Computed values

compound  space group  case  functional  remark  CBM depth below vacuum [eV]  lab value
Nb2O5  Pmmn  (010) surface, 19.3 Å film  PBE  -  4.83  Nb2O5 (phase not stated): electron affinity 4.25 eV (from conduction band minimum versus vacuum)
monoclinic W₂MoS₆  Cm  nanosheet, number of layers: 2  PBE+D3(BJ)  doubtful  3.98  -
tetragonal ordered Sc₀.₇₅In₀.₂₅N  P4/mmm  (110) surface plane, t_film = 4.6 Å  HSE06+D3(BJ)-ATM  -  2.42  -
rhombohedral ordered AlAs₀.₅Sb₀.₅  R3m  (11-20) surface plane, t_film = 12.6 Å  optB88-vdW  -  4.38  -
rhombohedral ordered In₀.₅Al₀.₅Sb  R3m  (11-20) surface plane, t_film = 9.1 Å  PBE  -  3.88  -
alpha-LiFeO2-type LiInO₂  -  (100) surface plane, t_film = 10.8 Å  r²SCAN  -  3.23  -
monoclinic ordered Hf₀.₅Zr₀.₅O₂  Pc  (010) surface plane, t_film = 5.0 Å  r²SCAN  -  3.58  -
trigonal MoSeS  P-3m1  nanosheet, number of layers: 4  PW91  -  4.61  -
wurtzite AlP  P6₃mc  (10-10) surface plane, t_film = 10.0 Å  PBEsol  -  3.98  -
ordered W₀.₅Mo₀.₅Se₂  -  nanosheet  PBE  -  3.75  -
In2AlN3  -  (100) film, about 10 Å thick (on the ordered crystal's own axes)  revTPSS  -  4.33  -
rhombohedral ordered In₀.₅Ga₀.₂₅Al₀.₂₅Sb  R3m  (11-20) surface plane, t_film = 4.6 Å  PBE  -  3.78  -
rhombohedral MgSnAs₂  R3m  (11-20) surface plane, t_film = 4.3 Å  PBE  -  4.13  -
alpha-SnO  P4/nmm  nanosheet, 1-layer slab  PBE+D3(BJ)  -  2.37  SnO (P4/nmm): electron affinity 3.8 eV (printed film about 4 nm thick, UPS)
rhombohedral B₆P  R-3m  (0001) surface plane, t_film = 7.9 Å  LDA  -  4.43  -
trigonal ordered Sc₀.₅Al₀.₅N  P3m1  (11-20) surface plane, t_film = 6.7 Å  PBEsol  -  2.18  -